Task: estimate the PBEsol ΔSCF on r²SCAN+rVV10 geometries result for a surface Mo atom (bonded to 10 Mo, and to Cl and Sn of the adsorbate; 0.1 Å above the adsorbate-free surface's top heavy atom; one of 3 alike) beside reacted SnCl4 (split into Sn (on Mo) and 4 × Cl (on Mo)) on pristine molybdenum (110) substrate (coverage 0.89 per nm²) (remark: its lab check passed, but had no case like this; other products may be lower).
Answer: binding energy Eb of the molybdenum 3d5/2 level with respect to the Fermi energy after calibration to one experimental line 227.81 eV and Mo 3d5/2 chemical shift referenced to the substrate's own Mo 3d5/2 line -0.08 eV